Crystal & Method & Remark & Mass density [g/cm3] \\
\hline
amorphous Ti-Te-O (cation ratio Ti:Te = 22:78) & r2SCAN+rVV10 & a learned potential made the glass & 5.29 \\
amorphous Fe68Co19Y13 & r2SCAN & a learned potential made the glass & 7.10 \\